First-principles data

YSc2In [P4/mmm] by r2SCAN meta-GGA -> Y 4d PDOS at EF (states/eV/Y atom) 0.66, Sc 3d PDOS at EF (states/eV/Sc atom) 1.00, In 5s PDOS at EF (states/eV/In atom) 0.004, In 5p PDOS at EF (states/eV/In atom) 0.17